Formula; Case; Theory; Remark; Change in adsorption energy relative to the clean surface (positive = weaker binding) [eV]
Ru(C2H5)Cp(CO)2 adsorbed on Ru(10-15) precovered with 8.9 O per nm²; 1.69 nm² cell; RPBE//rev-vdW-DF2; "the same calculation in rev-vdW-DF2 missed its lab check on clean surfaces; the layer rearranges into a higher form than its reference, and a lower one may exist; the layer has a lower arrangement that the search missed; the search may have missed a lower arrangement of the layer; it binds differently on the clean surface"; 0.59
Si2Cl6 adsorbed on Si-terminated Mo3Si(110) precovered with 14.8 F per nm²; 1.35 nm² cell; RPBE//rev-vdW-DF2; "the same calculation in rev-vdW-DF2 missed its lab check on clean surfaces; the surface itself rearranges; the layer rearranges into a lower form than its reference; may include a further rebuilding of the surface; it binds differently on the clean surface"; -0.70
RhCl(PF3)2 adsorbed on Rh(211) already carrying 7.3 CO adsorbates per square nanometre; 1.78 nm² cell; optB88-vdW//rev-vdW-DF2; "the same calculation in rev-vdW-DF2 missed its lab check on clean surfaces; it may split as it lands; a bond is so stretched that an adsorbate may be little more than its pieces; an adsorbed state may be short-lived"; 0.96
H2O2 adsorbed on Ir(111) precovered with 2.5 Me-amd per nm²; 1.61 nm² cell, Me-amd: N,N'-dimethylacetamidinate; rev-vdW-DF2; "this method missed its lab check on clean surfaces; the clean surface's cell may differ in width; it binds differently on the clean surface"; -0.21
Al(N(CH3)2)3 adsorbed on Al-terminated RuAl(100) precovered with 1.9 dmbd per nm²; 1.61 nm² cell, dmbd: 2,3-dimethylbutadiene; r2SCAN+rVV10//rev-vdW-DF2; "the same calculation in rev-vdW-DF2 missed its lab check on clean surfaces; it binds differently on the clean surface"; 2.36
Mo((CH3)3CN)2(N(CH3)2)2 adsorbed on Mo(321) precovered with 7.8 O per nm²; 1.67 nm² cell; rev-vdW-DF2; "this method missed its lab check on clean surfaces; the layer rearranges into a higher form than its reference, and a lower one may exist; it may split as it lands; an adsorbed state may be short-lived"; 1.98
SiH3N(CH3)2/iPr-dad-covered CoSi2(111) (Si-terminated, 0.7 iPr-dad/nm²); 1.49 nm² cell, iPr-dad: 1,4-diisopropyl-1,4-diazabutadiene; rev-vdW-DF2; "this method missed its lab check on clean surfaces; it may split as it lands; the clean surface's cell may differ in width"; 0.06
SiHCl2 adsorbed on Ni/Si-terminated NiSi(111) precovered with 1.9 ethylcyclopentadienyl groups per square nanometre; 1.54 nm² cell; rev-vdW-DF2; "this method missed its lab check on clean surfaces; the clean surface's cell may differ in width"; -0.13